Calculated properties

compound, space group, method, average distance from the Pd site to its 10 nearest neighbors [Å]
Pd5AuAgIn5, Cm, DFT (PBEsol), 2.765